Crystal  Space group  System  measured  Method  Remark  Result
Cu2CdSiS4  #7  -  Cu2CdSiS4 (low-temperature, orthorhombic, Pmn21): density = 4.2621 g/cm³ (X-ray density)  DFT-HSE06  -  calculated density 4.200 g cm⁻³; mean nearest-neighbour distance 2.234 Å; unit-cell edge length a 6.285 Å; b-axis lattice constant 6.605 Å; unit cell dimension c 9.803 Å; angle between the a and c axes of the conventional cell 129.7 °
MgAg2GeSe4  #82  +1.6% uniaxial strain along [100]  -  PET-MAD-S 1.6 (machine-learned potential)  -  softest optical mode frequency at q = 0 (negative if unstable) 22.39 1/cm
Cd4MgS5  R3m  -  -  DFT-r2SCAN  -  calculated density 4.240 g cm⁻³; mean nearest-neighbour distance 2.515 Å; unit-cell edge length a 4.126 Å; unit cell dimension c 50.53 Å; mean bond length between the Mg site and its 4 nearest neighbours 2.478 Å
MoNb  Fd-3m  -  -  PBEsol+DMFT  -  max. long-lived d moment (PM state) 0.024 μB; largest instantaneous d-shell magnetic moment 1.765 μB; quasiparticle mass renormalization 1.094
RbSrH2F  #123  -  -  DFT (LDA)  without LO-TO splitting  highest-frequency Γ mode without LO–TO splitting 1192 1/cm
Y-Pd compound YPd  #63  -  -  optB88-vdW  -  DOS near E_F (about ±0.2 eV) 0.678 states/eV per atom; ⟨v_F⟩ 4.654 10⁵ m/s
La-Zn-Al compound LaZnAl  #44  -  -  DFT-PBEsol  -  enthalpy of formation -0.42 eV atom⁻¹
barium lithium telluride (BaLi2Te2)  #139  -  -  DFT-PBEsol  -  compression modulus 33 GPa